Simulation summary

Formula; Space group; Case; Method; Remark; Electron effective mass m* [m_0]
ordered Sn0.2Ge0.8S0.6Te0.4; R3m; -; r2SCAN meta-GGA; -; 0.26
Al4In2As5Sb; P3m1; -0.5% biaxial strain in the (0001) plane; DFT (PBEsol); -; 0.07
SnCa3F2; Cmcm; at 1 GPa; HSE06 hybrid DFT; doubtful; 0.53
Rb2HCl; P4/mmm; -; DFT (PBEsol); -; 0.55
C20H10N4O2; P-1; -; r2SCAN+D3(BJ); -; 2.03
Hg2MgS3; Cm; Cm order; r2SCAN meta-GGA; -; 0.11
GaKTe2; Cccm; -; mBJ; -; 1.05
C4H11NO2S; Pmn21; +1.12% shear strain between [100] and [001]; HISS; -; 1.06
ordered Sn0.5Si0.5O2; P312; +3% biaxial strain in the (0001) plane; DFT (PBEsol); -; 0.61
RbCuF6; R-3; on the lattice of RbAuF6; HSE06 hybrid DFT; doubtful: two programs disagree under PBEsol; 4.20
HgLi2SiS2Se2; Ama2; -; DFT (PBEsol); -; 0.17
SrHOF; P63mc; +4.5% shear strain between [1-100] and [11-20]; mBJ; -; 0.61
ordered Mg0.8Zn0.2Se; R-3m; -; DFT (PBEsol); -; 0.28
C7H8S; P21; at 4 GPa; rVV10; doubtful; 1.15
ordered Hg0.4Zn0.6S; R3m; -; DFT-LDA; -; 0.07
ZnGaSbS; R3m; -; r2SCAN meta-GGA; doubtful: the gap is so narrow that the bands may be inverted; 0.13
NiRb2Br5; I4mm; -; r2SCAN meta-GGA; -; 2.10
beryllium selenide; P63/mmc; at 2 GPa; r2SCAN meta-GGA; -; 0.38
Sn3Pb4Te7; R3m; -; DFT (PBEsol); doubtful: the gap is so narrow that the bands may be inverted; 0.11
C6H12S2; P-1; -; HSE06+D3(BJ); doubtful; 3.35
Pb5SnSe5Te; P3m1; -; r2SCAN meta-GGA; doubtful; 0.14
Na2H16SO12; P-1; -; rVV10; -; 0.51
SiP2O6F2; P-3; +1.5% biaxial strain in the (0001) plane, other dimensions held; rev-vdW-DF2; -; 0.56
ordered SnTe0.25S1.75; P3m1; -; HISS; -; 0.43
O2BrF; Cc; -; TASK; doubtful; 1.94
C3H3BrN2O3; P21/m; -; r2SCAN+D4; -; 4.57
WTl3O3F3; R3; at 2 GPa; BEEF-vdW; -; 0.76
C6H6GaIO2; P-1; -; rVV10; -; 2.56
SnHfO4; P-4m2; at 6 GPa; r2SCAN meta-GGA; -; 0.32
β-zinc pyrovanadate; C2/m; -4.5% biaxial strain in the (001) plane; HSE06 hybrid DFT; -; 1.24
PtZrS4; P2/m; +0.5% uniaxial strain along [001]; rSCAN; -; 0.45
ferroelectric orthorhombic zirconium dioxide; -; +4.5% shear strain between [010] and [100]; DFT (PBEsol); doubtful; 1.77